t-HfO2:Sc (P42/nmc) with 12.5% Sc on the cation sublattice and 3.12% charge-compensating V_O on the O sublattice, coherent with the (111) plane of the polar phase at 0% biaxial strain, in its own most stable orientation, one SQS supercell (Hf28Sc4O62) by r²SCAN+rVV10 (remark: the tetragonal cell is distorted, and is tetragonal only on average) => mean Bader charge of Sc 2.11 e, mean Bader charge of Hf 2.73 e, mean Bader charge of O -1.37 e
the intermediate in the aqueous cleavage of the Si-C bond of Si(OH)3-CH=CH2 (a cluster model of a low-k film, as made or after a plasma) by acid hydrolysis with H3O⁺, 3 further explicit waters, etchant at 1 mol/L, direct path with no adduct; at this point: with the bond whole by ωB97M-V/SMD//B3LYP-D4 => Si-C Wiberg bond order (bond to the leaving group) 0.17, intrinsic atomic orbital charge on the central Si 1.94 e, intrinsic atomic orbital charge on the leaving C -0.30 e
beta-Ga2O3 (C2/m), Be on Ga's site, tetrahedral Ga site, charge -1, no free-carrier scattering, 1e20 defects/cm³, averaged over directions by r²SCAN + T-matrix and Boltzmann transport (remark: this method missed its lab check on dopants that give free carriers; the change in the bonds probably reaches beyond the atoms calculated) => lattice thermal conductivity at 300 K (with only the defect's mass change) 17.9 W/(m K)
amorphous In2O3, In atom (bonded to 5 O at 2.08 to 2.29 Å), defect-free, quenched sample 1 by r2SCAN (remark: such values missed their lab check, which had only other elements; a learned potential made the glass; the sign means little, as η is near 1) => quadrupole coupling C_Q of ¹¹⁵In 109 MHz, field-gradient asymmetry η 1
one germanium atom incorporated on the silicon sublattice of CoSi at 3.0 Å below the Co/Si-terminated (100) face by BEEF-vdW on rescaled rev-vdW-DF2 geometries (remark: the same calculation in rev-vdW-DF2 missed its lab check on pure metals) => segregation energy (from the like site 4.4 Å deep, negative if this site is favored) -0.02 eV
InGaZnO4 (amorphous), In atom (with a share of the trapped electrons; neighbours O at 2.12, 2.15 and 2.19 Å; nearest metal Zn at 2.63 Å; 3.6 Å from the defect) at interstitial H (charge -1; as a hydroxyl; nearest metals Ga at 2.2 Å, Zn at 2.4 Å, Ga at 2.4 Å, In at 2.9 Å and Ga at 3.0 Å) by r2SCAN (remark: such values missed their lab check, which had only other elements; a learned potential made the glass; metals trap two of the electrons, and in HSE06 such forms are almost never as stable as charge +1; includes a lasting rearrangement of the glass) => quadrupole coupling C_Q of ¹¹⁵In -238 MHz, field-gradient asymmetry η 0.27
an O vacancy holding two H in amorphous In-Ga-Zn oxide (In:Ga:Zn = 3:1:2) by HSE06 (remark: a learned potential made the glass; not checked against measurements) => standard deviation over sites of the reaction energy per H of filling the vacancy from H2 gas (charge 0 when empty and 0 when filled, Fermi level at the conduction band minimum) 0.26 eV, standard deviation over sites of the reaction energy per H of filling the vacancy from H2 gas (charge +2 when empty and 0 when filled, Fermi level at the conduction band minimum) 0.24 eV
2H-tungsten diselenide (P63/mmc), defect pair of Cl replacing Se and N replacing Se, 2H polytype, at the measured lattice, charge 0, atom: N with 3 W at 2.00 Å, part of the defect by r²SCAN ΔSCF (remark: such values missed their lab check) => core-level N 1s binding-energy shift (relative to N on Se's site at charge -1) 0.64 eV, initial-state part of the N 1s shift (relative to N on Se's site at charge -1) 0.59 eV, final-state (screening) part of the N 1s shift (relative to N on Se's site at charge -1) 0.05 eV
a free-standing (001) film of 6 cation layers cut from polar orthorhombic (Pca21) Hf0.5Zr0.5O2, polar axis c, Hf and Zr in alternate planes, with 3 H2O taken up on each face and 1 × (H⁺ taken off on the positive face and H⁺ added on the negative face) per 26 Å² cell by r²SCAN+rVV10 (remark: not checked against measurements) => effective coordination number in cation layer 1 (counted from the polarization's positive face) 6.7, effective coordination number in cation layer 2 (counted from the polarization's positive face) 6.8, effective coordination number in cation layer 3 (counted from the polarization's positive face) 6.8, effective coordination number in cation layer 4 (counted from the polarization's positive face) 6.8, effective coordination number in cation layer 5 (counted from the polarization's positive face) 6.8, effective coordination number in cation layer 6 (counted from the polarization's positive face) 6.9
reaction IrO(MeCp)* → Ir(MeCp)* + O* on Ir(211) by RPBE//rev-vdW-DF2 (remark: this method puts whole depositions too far uphill) => reaction energy (each species adsorbed separately) -1.17 eV
the reaction cyclo[CH(SiCl2)CHCHCHCH]* → cyclo[CH(SiCl)CHCHCHCH]* + Cl* on Si-terminated TaSi2(10-12) by harmonic transition-state theory on r²SCAN+rVV10//rev-vdW-DF2 (remark: the same calculation in rev-vdW-DF2 missed its lab check on barriers) => log10 of the forward rate constant in s⁻¹ (200 °C) 9.6, log10 of the forward rate constant in s⁻¹ (300 °C) 10.2, log10 of the forward rate constant in s⁻¹ (400 °C) 10.6, log10 of the backward rate constant in s⁻¹ (300 °C, per site at unit coverages) 7.9
wurtzite gallium(III) nitride, Si replacing N, charge state -1, free-carrier scattering neglected, defect concentration 1 × 10²⁰ cm⁻³, directionally averaged by r²SCAN + T-matrix and Boltzmann transport (remark: this method missed its lab check on dopants that give free carriers; the defect's scattering is probably a little low; the change in the bonds probably reaches beyond the atoms calculated) => lattice thermal conductivity at 300 K (with only the defect's force-constant change) 134 W/(m K)
borophosphosilicate glass (BPSG) with 3 B and 2 P atoms per 14 Si atoms (Si28B6P4O75 cell), reaction B-O + HCl → B-Cl + H-O of one molecule with one B-O bond, at one 1.35 Å bond selected for low product energy, attacked B coordinated by 3 O, leaving O by 1 B and 1 Si, B–O–Si angle 134° by r²SCAN on r²SCAN+rVV10 geometries (remark: not checked against measurements; the glass is a bond-switching model) => energy of the molecule beside the bond before it reacts (relative to the free gas and the empty glass) 0.24 eV
beta-Si3N4 (P63/m), C on Si's site next to a vacancy of N, charge +3, on the N site with 3 Si at 1.73 Å, atom: C with 3 N at 1.38 to 1.40 Å, part of the defect by r²SCAN ΔSCF (remark: such values missed their lab check) => initial-state part of the C 1s shift (relative to C on Si's site at charge 0) 0.95 eV
gaseous Mg(iPr-amd)2⁺, doublet, cation of: bis(N,N'-diisopropylacetamidinato)magnesium by ωB97X-D3(BJ) => zero-point energy 13.373 eV
Al(CH3)2ClF* dissociation to Al(CH3)2F* + Cl* on the (110) face of the γ phase of TiAl, Al-terminated by rev-vdW-DF2 => Al-Cl distance in the transition state (breaking bond) 2.64 Å, magnitude of the transition state's imaginary frequency (rigid slab) 59 cm-1, net Bader charge on the adsorbate in the transition state -1.09 e, zero-point correction to the forward barrier -0.01 eV